Calculated properties

According to DFT-r2SCAN, Tc on In's site in bixbyite In2O3 (Ia-3) (on the In site with 6 O neighbours at a mean 2.18 Å, net spin 2 μB at charge +2 and 3 μB at charge +1, in a metastable form at charge +2) (remark: such energies were too low in their lab check) has a photon energy of vertical emission on electron capture at charge +2, if radiative of 0.45 eV.
At the DFT-r2SCAN level, Cr incorporated on the Ti sublattice in anatase (TiO$_{2}$) (net spin 2 μB at charge +2 and 1 μB at charge +1) (remark: the same atoms are lower as another defect; the spin is unsure; such energies were too low in their lab check) shows a photon energy of vertical emission on electron capture at charge +2, if radiative of 1.44 eV.
At the DFT-r2SCAN level, vanadium (V, which isn't a vacancy) on Si's site in 3C-SiC (F-43m) (net spin 0 μB at charge +1 and 1 μB at charge 0) (remark: such energies were too low in their lab check) shows a photon energy of vertical emission on electron capture at charge +1, if radiative of 0.34 eV, a vertical absorption energy for exciting an electron from the defect at charge 0 to the conduction band of 0.96 eV, a vertical photoluminescence energy for hole capture at charge 0 of 0.76 eV and a vertical photoionization energy for hole emission from charge state +1 of 1.38 eV.
At the DFT-HSE06 level, Cr on B's site in BN (F-43m) (net spin 3 μB at charge 0 and 4 μB at charge -1) (remark: such energies were too low in their lab check) shows a photon energy of vertical emission on electron capture at charge 0, if radiative of 0.96 eV, a vertical absorption energy for exciting an electron from the defect at charge -1 to the conduction band of 2.06 eV, a vertical photoluminescence energy for hole capture at charge -1 of 3.73 eV and a vertical photoionization energy for hole emission from charge state 0 of 4.83 eV.
At the DD-r²SCAN level, a pair made of Sn incorporated on the Hf sublattice and H at an interstitial site in monoclinic HfO$_{2}$ (net spin 1 μB at charge 0 and 0 μB at charge -1, in a metastable form at charge -1) (remark: one charge is never the lowest (negative U); the host also self-traps holes; such values missed their lab check) shows a vertical photoluminescence energy for hole capture at charge -1 of 3.34 eV and a vertical photoionization energy for hole emission from charge state 0 of 5.80 eV.
At the DFT-r2SCAN level, C at an interstitial site in monoclinic ZrO$_{2}$ (P2$_{1}$/c) (net spin 1 μB at charge -3 and 0 μB at charge -4, in a metastable form at charge -3) (remark: one charge is never the lowest (negative U); the same atoms are lower as another defect; the host also self-traps holes; such energies were too low in their lab check) shows a vertical photoluminescence energy for hole capture at charge -4 of 1.59 eV and a vertical photoionization energy for hole emission from charge state -3 of 3.99 eV.
According to DFT-r2SCAN, a pair made of Y incorporated on the Zr sublattice and an O vacancy defect in HfZrO$_{4}$ (Pc) (on the O site with 1 Hf + 2 Zr neighbours at a mean 2.11 Å, net spin 0 μB at charge +1 and 1 μB at charge 0) (remark: the host also self-traps holes; such energies were too low in their lab check) has a vertical photoluminescence energy for hole capture at charge 0 of 1.97 eV and a vertical photoionization energy for hole emission from charge state +1 of 4.17 eV.
According to DFT-r2SCAN, Co on Al's site in rhombohedral LaAlO3 (R-3c) (net spin 0 μB at charge 0 and 1 μB at charge -1, in a metastable form at charge -1) (remark: a lower electronic state was found; such energies were too low in their lab check) has a photon energy of vertical emission on electron capture at charge 0, if radiative of 0.35 eV, a vertical absorption energy for exciting an electron from the defect at charge -1 to the conduction band of 2.73 eV, a vertical photoluminescence energy for hole capture at charge -1 of 1.66 eV and a vertical photoionization energy for hole emission from charge state 0 of 4.04 eV.